Computed values

millerite (NiS)
functional: DFT (PBEsol)
remark: doubtful: it includes the strain energy of another functional's geometry
energy relative to the P-3m1 structure: -87.74 meV/atom